DFT results

Ta6Ni7 [R-3m] was studied in r2SCAN+rVV10, where its compression modulus equals 235 GPa.